{"formula": "Hf2PdGe2", "sg": "P4/mbm", "case": "(100) surface, 6.5 Å film", "xc": "optB88-vdW", "WF [eV]": 3.88}
{"formula": "ClCuI(100)", "sg": "P-1", "case": "d_slab = 12.1 Å", "xc": "HSE06 hybrid DFT", "WF [eV]": 6.45}
{"formula": "VCrRuGa intermetallic", "sg": "F-43m", "case": "(110) surface, d_slab = 8.4 Å", "xc": "r2SCAN meta-GGA", "remark": "doubtful", "WF [eV]": 4.68}
{"formula": "WIr3 intermetallic", "sg": "Pm-3m", "case": "(111) surface, d_slab = 4.5 Å", "xc": "HSE06 hybrid DFT", "WF [eV]": 5.41}
{"formula": "Mg4HfAg5 intermetallic", "sg": "P4/mmm", "case": "(101) surface, d_slab = 12.5 Å", "xc": "WC", "WF [eV]": 3.48}
{"formula": "Fe5CoNi4 intermetallic", "sg": "P4/m", "case": "(110) surface, d_slab = 7.9 Å", "xc": "HISS", "WF [eV]": 3.99}
{"formula": "SrLa2", "sg": "P-3m1", "case": "(10-10) surface, 6.6 Å film", "xc": "GGA-PBEsol", "WF [eV]": 2.83}
{"formula": "HfCoAl", "sg": "P-62m", "case": "(10-10) surface, 17.7 Å film", "xc": "r2SCAN meta-GGA", "WF [eV]": 4.04}
{"formula": "Zr3IrNi2Zn3 intermetallic", "sg": "P-62m", "case": "(10-10) surface, d_slab = 12.2 Å", "xc": "GGA-PBEsol", "WF [eV]": 3.90}
{"formula": "SrMg4Ga2 intermetallic", "sg": "Cmmm", "case": "(100) surface, d_slab = 9.0 Å", "xc": "r2SCAN+SOC", "WF [eV]": 3.34}
{"formula": "CrMnAl2 intermetallic", "case": "(110) thin film, t ≈ 10 Å, outermost Al atoms replaced with In", "xc": "GGA-PBEsol", "WF [eV]": 3.94}
{"formula": "CoPd2", "sg": "C2/m", "case": "(100) surface, 9.7 Å film", "xc": "GGA-PBEsol", "WF [eV]": 4.82}
{"formula": "TiAl3N4 (titanium aluminum nitride)", "sg": "I4/mmm", "case": "(100) surface, d_slab = 6.2 Å", "xc": "GGA-PBEsol", "WF [eV]": 2.29}
{"formula": "Heusler Ru2SiTi(110)", "case": "d_slab = 18.9 Å", "xc": "r2SCAN+SOC", "WF [eV]": 4.34}
{"formula": "Cu2HfP2 (copper hafnium phosphide)", "sg": "P-3m1", "case": "(11-20) surface, d_slab = 9.4 Å", "xc": "HSE06 hybrid DFT", "WF [eV]": 4.32}
{"formula": "Hf4FeGa", "sg": "P4/mcc", "case": "(101) surface, 8.3 Å film", "xc": "r2SCAN meta-GGA", "WF [eV]": 3.87}
{"formula": "Pt2AgZn2 intermetallic", "sg": "P4/mbm", "case": "(101) surface, d_slab = 10.5 Å", "xc": "HSE06 hybrid DFT", "WF [eV]": 4.33}
{"formula": "RuIn3", "case": "(100) film, about 10 Å thick", "xc": "r2SCAN meta-GGA", "WF [eV]": 4.07}
{"formula": "Ca3MnGa3Ge2 (calcium manganese gallium germanide)", "case": "(10-10) thin film, thickness: approx. 12 Å, indexing: ordered cell", "xc": "r2SCAN meta-GGA", "WF [eV]": 2.85}
{"formula": "Mg3RhAg2 intermetallic", "sg": "P4/mmm", "case": "(101) surface, d_slab = 9.1 Å", "xc": "rVV10", "WF [eV]": 3.94}
{"formula": "VCoSi (vanadium cobalt silicide)", "sg": "Pnma", "case": "(001) surface, d_slab = 6.8 Å", "xc": "BLYP", "WF [eV]": 3.78}
{"formula": "LaAu2ZnAl2 intermetallic", "sg": "P-3m1", "case": "(11-20) surface, d_slab = 8.8 Å", "xc": "GGA-PBEsol", "WF [eV]": 4.04}
{"formula": "BaIrNiSi2", "sg": "I-4m2", "case": "(100) surface, 6.0 Å film", "xc": "GGA-PBEsol", "WF [eV]": 3.37}
{"formula": "Sc6Zn5Si (scandium zinc silicide)", "sg": "Cmmm", "case": "(010) surface, d_slab = 14.0 Å", "xc": "r2SCAN meta-GGA", "WF [eV]": 3.97}